Relaxed structures from a DFT study of the step Ni(CO)4 → Ni(CO)3* + CO* on bare Rh(111)

They can include metastable forms, forms that only their symmetry keeps from distorting, and reference structures, such as a clean host or a free molecule. Many lattices were held, and may come from another functional. Learned potentials proposed many of the starting structures, and made any amorphous part.

A slab (4 C, 1 Ni, 4 O and 64 Rh atoms), relaxed in r2SCAN+rVV10 with the first 32 atoms held:
73
Lattice="10.7142 0 0 -5.3571 9.2788 0 0 0 21" pbc="T T F"
Rh 0 1.546 4.75
Rh 2.679 1.546 4.75
Rh 5.357 1.546 4.75
Rh 8.036 1.546 4.75
Rh -1.339 3.866 4.75
Rh 1.339 3.866 4.75
Rh 4.018 3.866 4.75
Rh 6.696 3.866 4.75
Rh -2.679 6.186 4.75
Rh 0 6.186 4.75
Rh 2.679 6.186 4.75
Rh 5.357 6.186 4.75
Rh -4.018 8.506 4.75
Rh -1.339 8.506 4.75
Rh 1.339 8.506 4.75
Rh 4.018 8.506 4.75
Rh 1.339 0.773 6.937
Rh 4.018 0.773 6.937
Rh 6.696 0.773 6.937
Rh 9.375 0.773 6.937
Rh 0 3.093 6.937
Rh 2.679 3.093 6.937
Rh 5.357 3.093 6.937
Rh 8.036 3.093 6.937
Rh -1.339 5.413 6.937
Rh 1.339 5.413 6.937
Rh 4.018 5.413 6.937
Rh 6.696 5.413 6.937
Rh -2.679 7.732 6.937
Rh 0 7.732 6.937
Rh 2.679 7.732 6.937
Rh 5.357 7.732 6.937
Rh 2.691 0.004 9.089
Rh 5.361 0.01 9.11
Rh 8.023 0.008 9.118
Rh 10.699 0.005 9.089
Rh 1.334 2.323 9.088
Rh 4.02 2.319 9.095
Rh 6.69 2.311 9.11
Rh 9.357 2.315 9.109
Rh -0.007 4.643 9.092
Rh 2.673 4.642 9.088
Rh 5.36 4.627 9.089
Rh 8.025 4.633 9.089
Rh -1.339 6.972 9.089
Rh 1.335 6.977 9.109
Rh 4.006 6.97 9.089
Rh 6.69 6.963 9.086
Rh 0.022 1.547 11.246
Rh -1.345 3.89 11.242
Rh 1.299 3.89 11.241
Rh 6.705 3.908 11.247
Rh -2.692 6.194 11.245
Rh -0.024 6.179 11.242
Rh 2.69 6.166 11.246
Rh 5.351 6.193 11.247
Rh -4.027 8.508 11.247
Rh -1.371 8.478 11.247
Rh 4.044 8.491 11.247
Rh 2.634 1.541 11.315
Rh 4.001 3.908 11.315
Rh 5.343 1.555 11.36
Rh 8.063 1.577 11.424
Rh 1.327 8.466 11.423
C 3.976 2.344 12.674
C 8.411 1.71 13.32
C 1.391 8.096 13.319
Ni 6.712 0.762 13.395
O 3.898 2.391 13.856
O 9.123 2.051 14.18
O 1.456 7.308 14.177
C 6.219 1.045 15.072
O 5.909 1.225 16.151

A slab (4 C, 1 Ni, 4 O and 64 Rh atoms), relaxed in rev-vdW-DF2 with the first 32 atoms held:
73
Lattice="10.7142 0 0 -5.3571 9.2788 0 0 0 21" pbc="T T F"
Rh 0 1.546 4.75
Rh 2.679 1.546 4.75
Rh 5.357 1.546 4.75
Rh 8.036 1.546 4.75
Rh -1.339 3.866 4.75
Rh 1.339 3.866 4.75
Rh 4.018 3.866 4.75
Rh 6.696 3.866 4.75
Rh -2.679 6.186 4.75
Rh 0 6.186 4.75
Rh 2.679 6.186 4.75
Rh 5.357 6.186 4.75
Rh -4.018 8.506 4.75
Rh -1.339 8.506 4.75
Rh 1.339 8.506 4.75
Rh 4.018 8.506 4.75
Rh 1.339 0.773 6.937
Rh 4.018 0.773 6.937
Rh 6.696 0.773 6.937
Rh 9.375 0.773 6.937
Rh 0 3.093 6.937
Rh 2.679 3.093 6.937
Rh 5.357 3.093 6.937
Rh 8.036 3.093 6.937
Rh -1.339 5.413 6.937
Rh 1.339 5.413 6.937
Rh 4.018 5.413 6.937
Rh 6.696 5.413 6.937
Rh -2.679 7.732 6.937
Rh 0 7.732 6.937
Rh 2.679 7.732 6.937
Rh 5.357 7.732 6.937
Rh 2.688 0.003 9.101
Rh 5.361 0.009 9.126
Rh 8.022 0.008 9.135
Rh 10.699 0.005 9.1
Rh 1.335 2.323 9.098
Rh 4.02 2.318 9.108
Rh 6.69 2.312 9.126
Rh 9.357 2.315 9.121
Rh -0.006 4.643 9.101
Rh 2.673 4.642 9.098
Rh 5.359 4.629 9.101
Rh 8.026 4.635 9.099
Rh -1.34 6.97 9.099
Rh 1.335 6.977 9.121
Rh 4.007 6.97 9.1
Rh 6.69 6.963 9.097
Rh 0.021 1.546 11.261
Rh 2.636 1.541 11.33
Rh -1.344 3.89 11.26
Rh 1.302 3.888 11.258
Rh 4.001 3.906 11.33
Rh 6.704 3.905 11.267
Rh -2.691 6.193 11.262
Rh -0.023 6.179 11.259
Rh 2.69 6.169 11.261
Rh 5.353 6.191 11.265
Rh -4.025 8.507 11.265
Rh -1.369 8.48 11.267
Rh 4.044 8.491 11.268
Rh 5.343 1.555 11.379
Rh 8.063 1.577 11.443
Rh 1.327 8.467 11.443
C 3.962 2.352 12.707
C 8.422 1.724 13.347
C 1.38 8.083 13.347
Ni 6.714 0.763 13.435
O 3.886 2.396 13.896
O 9.132 2.071 14.216
O 1.434 7.294 14.216
C 6.215 1.051 15.123
O 5.906 1.229 16.212

A slab (4 C, 1 Ni, 4 O and 64 Rh atoms), relaxed in PBEsol with the first 32 atoms held:
73
Lattice="10.7142 0 0 -5.3571 9.2788 0 0 0 21" pbc="T T F"
Rh 0 1.546 4.75
Rh 2.679 1.546 4.75
Rh 5.357 1.546 4.75
Rh 8.036 1.546 4.75
Rh -1.339 3.866 4.75
Rh 1.339 3.866 4.75
Rh 4.018 3.866 4.75
Rh 6.696 3.866 4.75
Rh -2.679 6.186 4.75
Rh 0 6.186 4.75
Rh 2.679 6.186 4.75
Rh 5.357 6.186 4.75
Rh -4.018 8.506 4.75
Rh -1.339 8.506 4.75
Rh 1.339 8.506 4.75
Rh 4.018 8.506 4.75
Rh 1.339 0.773 6.937
Rh 4.018 0.773 6.937
Rh 6.696 0.773 6.937
Rh 9.375 0.773 6.937
Rh 0 3.093 6.937
Rh 2.679 3.093 6.937
Rh 5.357 3.093 6.937
Rh 8.036 3.093 6.937
Rh -1.339 5.413 6.937
Rh 1.339 5.413 6.937
Rh 4.018 5.413 6.937
Rh 6.696 5.413 6.937
Rh -2.679 7.732 6.937
Rh 0 7.732 6.937
Rh 2.679 7.732 6.937
Rh 5.357 7.732 6.937
Rh 2.69 0.003 9.072
Rh 5.36 0.009 9.093
Rh 8.023 0.007 9.099
Rh 10.7 0.005 9.072
Rh 1.334 2.324 9.07
Rh 4.019 2.319 9.073
Rh 6.69 2.313 9.093
Rh 9.358 2.314 9.089
Rh -0.007 4.643 9.071
Rh 2.672 4.642 9.07
Rh 5.36 4.628 9.072
Rh 8.026 4.634 9.07
Rh -1.34 6.97 9.07
Rh 1.336 6.976 9.089
Rh 4.006 6.969 9.072
Rh 6.69 6.963 9.067
Rh 0.025 1.544 11.205
Rh -1.342 3.891 11.202
Rh 1.3 3.889 11.2
Rh 6.707 3.908 11.208
Rh -2.692 6.194 11.202
Rh -0.023 6.176 11.202
Rh 2.693 6.166 11.205
Rh 5.354 6.189 11.205
Rh -4.022 8.507 11.205
Rh -1.37 8.475 11.208
Rh 4.049 8.488 11.21
Rh 2.638 1.542 11.269
Rh 5.344 1.554 11.31
Rh 4.002 3.903 11.269
Rh 8.066 1.576 11.371
Rh 1.329 8.465 11.371
C 3.974 2.345 12.617
Ni 6.722 0.759 13.331
C 8.411 1.715 13.262
C 1.384 8.097 13.262
O 3.903 2.386 13.807
O 9.115 2.059 14.137
O 1.44 7.315 14.137
C 6.234 1.04 15.003
O 5.932 1.214 16.095
